First-principles data

At the r²SCAN+rVV10 level, the band of the antisymmetric deformation of CH3 bonded to Si (6 modes per cell) at the reacting site after the step O-H* + SiMe3Cl → O-SiMe3* + HCl on hydroxylated α-Al$_{2}$O$_{3}$(0001) surface with 15.3 bridging OH groups per nm² (cell covering 1.4 square nanometres) (remark: not checked against measurements; the product may have lower forms) shows an out-of-plane IR intensity per cell of 9.0 km/mol.
According to B3LYP-D4/C-PCM with no outer waters, [VF$_{5}$(H$_{2}$O)]²⁻(aq) (octahedral, S = 1) has a shortest bonded V–F distance of 1.930 Å, a maximum bond length r$_{max}$(V–F) of 1.971 Å and a vanadium–water bond length of 2.207 Å.
According to DFT-PBEsol, perovskite-phase SrTiO$_{3}$ with 1 strontium substituted for titanium and 1 oxygen vacancy for every 8 formula units (zero-stress geometry in P1, lowest-energy atomic arrangement found, axes chosen so that a$_{pc}$ ≤ b$_{pc}$ ≤ c$_{pc}$) (remark: not checked against measurements; omits the quantum motion that keeps real SrTiO3 non-polar; includes local shifts around the defects) has an average a-axis polar displacement of titanium atoms of 0.134 Å, a mean Ti polar displacement along the b axis of 0.096 Å and an average Ti polar off-centering along c of 0.102 Å.
According to RPBE//rev-vdW-DF2, the reaction SiF3N(CH3)2* → SiF2N(CH3)2* + F* on Si-terminated C54-TiSi2(111) (remark: the saddle is mainly another motion than the bond's breaking) has an E$_{TS}$ − E(gas-phase reactant) of 1.31 eV.
At the transition-state theory on optB88-vdW//r²SCAN+rVV10 level, the reaction H2 → H* + H* on wz-CoO(0001) with 5.7 bridging OH nm⁻², as a model of the native oxide on cobalt (1.40 nm² surface unit cell, gas-phase pressure of 10 Pa) (remark: r2SCAN+rVV10 missed its lab check on barriers; the product can fall back, so it assumes a further step that takes 1 s; this method nearly closes the oxide's gap; with estimated vibrations) shows a log10 of the site-normalized net reaction rate in s⁻¹ at 150 °C, with competing channels neglected of -9.0, a log10 of the site-normalized net reaction rate in s⁻¹ at 250 °C, with competing channels neglected of -9.2, a log10 of the site-normalized net reaction rate in s⁻¹ at 350 °C, with competing channels neglected of -9.4 and a log10 of the site-normalized net reaction rate in s⁻¹ at 450 °C, with competing channels neglected of -9.5.
At the CCSD(T)//ωB97X-D3(BJ) level, the gas-phase electron-impact dissociative ionization Al(O$_{2}$CH)$_{2}$ + e⁻ → O$_{2}$CH⁺ (rearranged) + Al(O$_{2}$CH) + 2e⁻ (remark: not checked against measurements) shows a thermochemical threshold E$_{th}$(0 K) of 11.40 eV.
At the RPBE + a wind-force scattering model level, the jump of one host Zr atom into a neighboring Zr vacancy in ZrSi in Cmcm (3.44 Å jump with fractional vector 0, 0.29, -0.5) (remark: the same calculation in r2SCAN missed its lab check; the calculated sign isn't robust; its sign is often wrong in transition metals) shows an electron-wind coefficient K = Z*$_{wind}$ ρ for current along the jump (negative for a push along the electron flow) of -4 micro-ohm cm.
At the r²SCAN on r²SCAN+rVV10 geometries level, an N atom (in C6H14NSi; bonded to 2 C and Si) of reacted SiH3(NiPr2) (split into C6H14NSi (on Rh) and 3 × H (on Rh)) on clean Rh(111) surface (adsorbed at an areal density of 1.01/nm²) (remark: other products may be lower) shows a ground-state Bader charge of N of -1.57 e, an atoms-in-molecules (AIM) charge on N with the core vacancy present and its charge counted of -1.35 e and a core-hole-induced increase in the adsorbate's Bader electron count (overestimates CT) of 0.77.
According to RPBE, Si solute at the Σ3 (111)[1-10] STGB in fcc Ir (Γ = 1/0.77 atoms/nm²) (remark: only its sign in r2SCAN was checked against measurements) has an effect of solute on work of separation, per solute atom, Rice-Wang (positive = cohesion-enhancing, negative = embrittling), ground-state solute site on either fracture surface of -0.75 eV.
At the r²SCAN with semicore states level, an In atom (bonded to 6 O at 2.12 to 2.41 Å) in a-InZnO (In:Zn = 1:1) (non-defective cell, melt-quench realization 3) (remark: such values missed their lab check, which had only other elements; a learned potential made the glass) shows a ¹¹⁵In NQCC (C_Q) of 203 MHz.
According to r²SCAN-D4//ωB97X-D3(BJ), e + CF$_{3}$CHFCHF$_{2}$ → CF$_{3}$ + CHF$_{2}$CHF+ + 2e (dissociative ionization, gas phase) (parent molecule: 1,1,1,2,3,3-hexafluoropropane) has a thermochemical threshold E$_{th}$(0 K) of 13.06 eV.
At the HSE06 at r²SCAN's lattice level, substitutional C on the Si site adjacent to substitutional Hf on the Si site in quartz (SiO$_{2}$) in P3$_{2}$21 (C1 geometry, q = +1) shows a ⟨d(C–O)⟩ over 2 O neighbors of the defect C of 1.263 Å.
At the RPBE level, substitutional W on the Nb site in NbSi$_{2}$ in P6$_{2}$22 (remark: not checked against measurements) shows a ΔE$_{f}$ relative to the most stable W site (Nb-rich limit set by E$_{f}$ = 0 for a native defect) of 0.23 eV, a ΔE$_{f}$ relative to the most stable W site (Si-rich limit set by E$_{f}$ = 0 for a native defect) of 0.00 eV and a defect formation energy relative to the lowest-energy W site, with chemical potentials halfway between their extremes of 0.00 eV.
At the rev-vdW-DF2 level, the reaction chain-C6* → 2 CCC* on Al-terminated θ-CuAl2(001) (chain-C6: a chain of bare carbon atoms) (remark: this method missed its lab check; a much lower path may exist) shows an E$_{TS}$ − E$_{IS}$, with the adsorbed reactant as initial state of 1.63 eV.
According to harmonic transition-state theory on optB88-vdW//rev-vdW-DF2, the surface reaction Mo(cyclo[CCHCHCHCH])(CH$_{2}$CHCH$_{2}$)(CO)$_{2}$_ads → Mo(CH$_{2}$CHCH$_{2}$)(CO)$_{2}$_ads + cyclo[CCHCHCHCH]_ads on Mo(110) (remark: the same calculation in rev-vdW-DF2 missed its lab check on barriers) has a lg(k$_{fwd}$/s⁻¹) at 200 °C of 9.2, a lg(k$_{fwd}$/s⁻¹) at 300 °C of 9.8, a lg(k$_{fwd}$/s⁻¹) at 400 °C of 10.3 and a log₁₀(k_−1/s⁻¹), reverse step, per site with θ = 1 for each reacting adsorbate, T = 300 °C of 9.5.
According to r²SCAN ΔSCF on r²SCAN+rVV10 geometries, a surface O atom (bonded to 3 Hf, and to Hf of the adsorbate; 1.3 Å below the adsorbate-free surface's top heavy atom) beside reacted HfCl4 (split into Cl3Hf (on Hf and O) and Cl (on Hf)) on hydroxylated (-111) surface of monoclinic HfO$_{2}$ with 2.3 terminal and 2.3 bridging OH groups per nm² (adsorbed at an areal density of 0.76/nm²) (remark: its lab check passed, but had no case like this; other products may be lower) has an E$_{B}$(O 1s) (adsorbate-free surface E$_{vac}$ = 0, calibrated to one experimental line) of 535.70 eV, an O 1s CLS relative to the substrate component of 0.50 eV, an initial-state O 1s chemical shift referenced to the substrate signal of 0.49 eV and an O 1s XPS shift due to final-state effects, measured from the substrate's own peak of 0.01 eV.
According to PBEsol on r²SCAN+rVV10 geometries, La(Hf) substitutional point defect at the 180° domain wall with (100) wall plane in FE orthorhombic Pca2_1 HfO$_{2}$ (same tetragonal distortion in both domains, no polar-layer offset, q = -1, defect at nonpolar parent coordinates (0, 0, 0), 51 Å² of DW per defect) (remark: not checked against measurements; uncorrected for its images' field, which can attract the wall) has an abs(E$_{domain}$ 1 − E$_{domain}$ 2) of the defect of 0.007 eV.
According to DFT-r2SCAN, Ru migration by the interstitial mechanism in 4H-SiC in P63mc (path: the lowest for long-range travel within one plane, charge 0) (remark: a rival form or path lies close; not checked against measurements) has a pressure derivative of the migration barrier, dE_m/dP of 4.1 Å3, a ∂E$_{m}$/∂ε$_{biax}$ in the (001) plane, tensile strain positive of -281 meV/%, a lowest (signed) strain coefficient of the migration energy among orientations, under uniaxial tension along [100] of -202 meV/% and a highest change in migration barrier per unit tensile strain over all orientations, uniaxial stress along [100] of 37 meV/%.
According to rev-vdW-DF2, AlH$_{3}$I on the Al-terminated (110) surface of Al$_{3}$Ta (remark: this method missed its lab check) has an E$_{f}$ [reference phases: Al(s), HI(g), H$_{2}$(g)] of -2.43 eV.
According to ωB97X-D3(BJ), gaseous ZrS⁺ (doublet, cation of: zirconium monosulfide) has an interatomic distance d(Zr-S) of 2.126 Å.
According to a collision-limit estimate on PBE0-D3(BJ), the gas-phase reaction POCl3 → POCl2 + Cl (remark: not checked against measurements) has a log10 of the upper limit to the high-pressure-limit rate constant (s⁻¹) at 200 °C of -21.2, a log10 of the upper limit to the high-pressure-limit rate constant (s⁻¹) at 300 °C of -14.4 and a log10 of the upper limit to the high-pressure-limit rate constant (s⁻¹) at 400 °C of -9.6.
According to ωB97M-V//ωB97X-D3(BJ), gaseous AlMe(iBu) (name: isobutyl(methyl)aluminium) has an Al 3p AO contribution to the ionized MO (vertical ionization) of 39 %, an Al 3s AO contribution to the ionized MO (vertical ionization) of 27 %, a C 2p AO contribution to the ionized MO (vertical ionization) of 17 %, a H 1s AO contribution to the ionized MO (vertical ionization) of 6 %, a portion of the vertically ionised orbital falling outside the shells occupied in the free atoms of 7 % and an rms radius of the orbital vacated by ionization without geometry relaxation of 1.9 Å.
At the rev-vdW-DF2 level, the reaction O2* → 2 O* on Ru(0001) precovered with 1.3 dmbd per nm² (1.59 nm² cell, dmbd: 2,3-dimethylbutadiene) (remark: not checked against measurements; an adsorbed state may be short-lived) shows a ΔE$_{rxn}$ (species adsorbed separately) of -3.92 eV.
At the HISS level, V_O near the Si$_{4}$O$_{5}$N$_{2}$/Si(001) interface (4.7 Å into a-Si$_{4}$O$_{5}$N$_{2}$ from interface 1, 2 Si neighbors (E$_{F}$ = E$_{VBM}$ of Si, μ set by O$_{2}$ molecules)) (remark: one site in one model; not checked against measurements) shows a formation energy (q = 0) of 6.81 eV.
At the r²SCAN-D4//ωB97X-D3(BJ) level, the reaction IrCl3(OH)(g) + e⁻ → IrCl3(g) + OH⁻(g) (remark: not checked against measurements) shows a thermochemical threshold E$_{th}$(0 K) of 1.21 eV.
According to DFT-r2SCAN, an In atom (bonded to 4 O and 2 H; to 5 O without the defect; 1.88 Å from the defect) at an O vacancy holding two H (charge 0; as two H on metals; the missing O was bonded to 4 In; nearest metals In at 2.1 Å, In at 2.2 Å, In at 2.3 Å, In at 2.3 Å and In at 3.4 Å) in amorphous In-Ga-Zn-O (In:Ga:Zn = 10:1:1) (remark: such values missed their lab check, which had only other elements; a learned potential made the glass) has a ¹¹⁵In NQCC (C_Q) of -133 MHz and a η$_{Q}$ of 0.89.
At the ωB97M-V//r²SCAN+rVV10 level, the reaction Ag(PMe3)* + PMe3(g) → Ag(PMe3)2* at a top Ag atom (originally bonded to 4 Cl) on AgCl surface with (100) orientation (simulation cell with a 1.81 nm² cross-section parallel to the surface) (remark: not checked against measurements; a state is an ion pair, not a neutral adsorbed molecule; a state may be metastable; the whole slab distorted, so it may not be the real surface) shows a ΔE$_{uptake}$ of the ligand of -0.68 eV.
At the DFT-r2SCAN level, a free-standing 0.48 nm diameter [001] nanowire of Mo2N in I41/amd (12 atoms per repeat, as Mo8N4) shows a N$_{broken}$/N$_{bulk}$ for bonds no longer than 2.51 Å in the ideal cut of 33 % and a ratio of undercoordinated to total atoms N$_{uc}$/N$_{tot}$ for the ideal bulk truncation of 100 %.
According to DD-RSH-CAM, a Co interstitial in rhombohedral MoS$_{2}$ has a shortest Co–S bond length, q = +2 of 2.39 Å and a shortest Co–S bond length, q = +1 of 2.35 Å.
At the DFT-r2SCAN level, NiAl(211) in Pm-3m (16.3 Å thick slab, stepped cut, 4.95 × 8.09 Å surface cell, topmost Al atom) shows a Bader charge of 1.32 e and a minimum Al-Ni distance of 2.443 Å.
At the r²SCAN+rVV10 level, an O atom (in C5H2F5O2; bonded to C, and to Ti of the surface; accepting an H bond from O) of reacted hexafluoroacetylacetone (enol) (split into C5H2F5O2 (on Ti) and F (on Ti)) on bare TiN (100) substrate (adsorbed at an areal density of 0.86/nm²) (remark: other products may be lower) shows an O-C bond distance of 1.33 Å, an O(adsorbate)-Ti(surface) bond distance of 2.06 Å, an accepted H-bond length (H···acceptor, O donor) of 1.64 Å and a height h above the top non-H atom of the adsorbate-free slab of 2.1 Å.
According to ωB97M-V/SMD//B3LYP-D4, the third transition state in the aqueous cleavage of the Si-O bond of Si(OSiH3)2(OH)-OSiH3 (a cluster model of SiO2) by NH2OH (by its O) (3 further explicit waters, etchant at 1 mol/L, associative path; at this point: Si-O breaks) has a WBI of the Si–O bond to the leaving group of 0.23, an IAO net charge q(Si) of the central atom of 1.88 e and an intrinsic atomic orbital (IAO) charge of the departing oxygen of -0.86 e.